{"compound": "γ-CuBr", "system": "+1% (111) biaxial strain", "method": "HSEsol", "calculated smallest direct gap [eV]": 1.995, "measured": "unstrained CuBr (zinc blende, F-43m): band gap 3.07 eV (0 K, direct)"}
{"compound": "rhombohedral PbSn", "space_group": "R-3m", "method": "rSCAN", "remark": "doubtful: it includes the strain energy of another functional's geometry", "energy relative to the P2/c structure [meV/atom]": 6.08}
{"compound": "rhombohedral ordered LiCl0.5I0.5", "space_group": "R-3m", "system": "-1.2% (10-10) biaxial strain", "method": "PET-MAD-S 1.6 (machine-learned potential)", "volume [Å³ per atom]": 21}
{"compound": "monoclinic Li3Ni3MnO8", "space_group": "C2/m", "method": "PBE+U", "largest spin moment on one atom [μB]": 3.120}
{"compound": "monoclinic ordered Sc0.5In0.5N", "space_group": "Pm", "method": "PBEsol", "mean electron mass [electron masses]": 0.38}
{"compound": "SrTi2ZrO6", "space_group": "P4/mmm", "method": "MACE-MPA-0 (machine-learned potential)", "lowest optical phonon at the zone centre (negative if imaginary) [cm⁻¹]": -155.3}
{"compound": "Pd", "method": "PBE", "density of states within about 0.2 eV of the Fermi level [states/eV per atom]": 2.238, "mean Fermi velocity [10⁵ m/s]": 2.803, "shear modulus (Hill average) [GPa]": 43.34, "Young's modulus (Hill average) [GPa]": 119.9, "measured": "shear modulus 43 GPa (polycrystal, coarse-grained, fully dense), Young's modulus 117 GPa (99.5% purity)"}
{"compound": "CrMoO6", "system": "2D sheet, under an in-plane biaxial strain of -0.5%", "method": "LDA", "remark": "doubtful", "electron affinity [eV]": 7.7}